Simulation summary

CdTe0.114S0.886 (space group F-43m), random-alloy phase; HSE; calculated band gap with spin-orbit coupling 1.79 eV; calculated gap bowing 1.85 eV; bowing with spin-orbit coupling 2.38 eV
Mo0.487W0.513S2 (space group R3m), random alloy; HSE; calculated band gap with spin-orbit coupling 1.49 eV; least direct gap at the points calculated 2.19 eV; calculated gap bowing 0.10 eV